At the r2SCAN with HSE06 band edges + a polaron self-interaction correction level, W(Ti) in tetragonal perovskite BaTiO₃ (remark: the perfect host is probably unstable at 0 K; such peaks were too low in GaN) shows a photoluminescence peak energy for radiative recombination of a valence-band hole with the defect in charge state +1 of 2.50 eV.
According to r2SCAN with HSE06 band edges, Tiᵢ in orthorhombic ordered Hf₀.₅Zr₀.₅O₂ [Cmmm] (remark: a lower state may be missing; an unsure finite-size correction; such peaks were too low in GaN) has a photoluminescence peak energy for radiative recombination of a valence-band hole with the defect in charge state +3 of 1.87 eV.
At the r2SCAN with HSE06 band edges level, B(N) in monoclinic ordered Ga₀.₁₂₅Al₀.₈₇₅N [Cm] (chemically ordered alloy, 4b position with a first shell of 3 Al and 1 Ga at a mean radius of 1.90 Å) (remark: such peaks were too low in GaN) shows a photoluminescence peak energy for radiative recombination of a valence-band hole with the defect in charge state -1 of 2.17 eV.
According to r2SCAN with HSE06 band edges, F on As's site in zinc-blende AlAs [F-43m] (remark: such peaks were too low in GaN) has a luminescence band maximum for radiative capture of an electron by the defect with charge +2 of 0.78 eV.